Formula, Space group, System, Theory, Remark, Result
reaction MoH2Cp2* + H* → MoH2(Cp)* + CpH* on Si-terminated Mo3Si(110), -, -, RPBE//rev-vdW-DF2, "the saddle is only one stage's, and another may be higher; DFT didn't follow the whole path", "E_TS − E_IS, with the reactants adsorbed separately as the initial state 0.80 eV"
"aqueous-phase Si–N bond cleavage by H2O, aided by ethylenediamine, in the SiN_x model cluster Si(NH2)2F-NHSiH3", -, "explicit solvation by 3 further H2O, 1 mol/L etchant, second pathway other than the lowest identified, proceeding associatively", r2SCAN-D4/SMD//B3LYP-D4, this method missed its lab check; ωB97M-V's Si-N barriers are far below those from measured etch rates, Gibbs free energy of activation ΔG‡ at 25 °C for the greatest climb from the reactants or any previously reached minimum 57.9 kJ/mol
the gas-phase dissociative ionization e⁻ + InHBr2 → InHBr⁺ + Br + 2 e⁻, -, -, B2GP-PLYP-D3(BJ)//ωB97X-D3(BJ), not checked against measurements, "E_th (thermochemical, 0 K) 10.62 eV"
gaseous Ge(NH2)2, -, name: diamidogermanium, ωB97M-V//ωB97X-D3(BJ), an electronic state is unsure, energy change of the cation on relaxation from the neutral geometry -0.60 eV
beta-Si3N4, P63/m, "C on Si's site next to a vacancy of N, charge +1, Cs symmetry, local vibrational mode: the highest of 2, mainly a stretch of N-C", HSE06 at r2SCAN's lattice, -, harmonic wavenumber ν̃ 1321 1/cm
pristine Rh(111), -, "O atom (bonded to C, and to Rh of the surface) of intact adsorbed HCOOH, θ = 1.01 nm⁻²", RPBE ΔSCF on r2SCAN+rVV10 geometries, "not checked against measurements; at best metastable, as a reacted form is lower", O 1s binding energy shift relative to O bonded to C in gas-phase HCOOH (work function of the adsorbate-free surface added) -1.67 eV
"amorphous mixed oxide of indium, gallium and zinc in the atomic proportions 2:3:1", -, "O atom (bonded to 3 In and 1 Ga; 2.88 Å from the defect) at interstitial H (charge -1; as a hydroxyl; nearest metals Ga at 2.3 Å, Ga at 2.4 Å, Ga at 2.5 Å, In at 2.5 Å and In at 2.8 Å)", r2SCAN meta-GGA, "not checked against measurements; a learned potential made the glass; it may ionize in a larger cell; metals trap two of the electrons, and in HSE06 such forms are almost never as stable as charge +1; without the cell's charged background, about 0.2 eV higher per unit of positive charge; with the core hole its sign may differ", "O 1s binding energy shift in the initial-state approximation, relative to the O mean in the pristine film -0.21 eV; initial-state contribution to the O 1s binding energy shift, referenced to the same atom with no defect present -0.27 eV"
reaction Ti(N(CH3)2)(NH2)(Cp)* → Ti(NH2)(Cp)* + N(CH3)2* on N/Ti-terminated TiN(100), -, -, r2SCAN+rVV10//rev-vdW-DF2, the same calculation in rev-vdW-DF2 missed its lab check, transition-state energy relative to the adsorbed reactant 1.45 eV